r2SCAN-L gives CdZnAg2Sc4 in C2/m (remark: doubtful: it includes the strain energy of another functional's geometry) an enthalpy of mixing ΔH_mix from the Pmma end members Sc2AgZn and Sc2AgCd of 8.332 meV/atom.
DFT-r2SCAN predicts that a neutral missing Mg atom (v_Mg) in MnMgRb2F6 in Fm-3m (40-atom cell) has a total spin moment ms of the cell of 18 μ_B and a highest spin magnetic moment among all atomic sites of 4.460 μ_B.
HISS gives a neutral In antisite on the Sc site (In_Sc) in InPt2Sc2 in P4/mbm (30-atom cell) a near-Fermi-level density of states (DOS, window half-width ≈ 0.4 eV) of 0.435 states/eV per atom.
TASK gives the (001) surface of IrK2Cl2Br4 in C2/m (11.7 Å film) a WF of 6.01 eV.